Computed values

α-cristobalite SiO2(101) surface with 4.9 single silanol groups per nm², band of the O-H stretch of weakly hydrogen-bonded OH bonded to Si (the higher in wavenumber of 2 such; 2 modes per cell) at the reacting site before the step O-HfCl3* + glycol → O-HfCl2(OCH2CH2OH)* + HCl (earlier: HfCl4 binds at O-H and loses Cl as HCl), 1.6 nm² per periodic cell
functional: DFT (PBEsol)
remark: such values missed their lab check in r2SCAN+rVV10
harmonic wavenumber (intensity-weighted mean): 3599 cm-1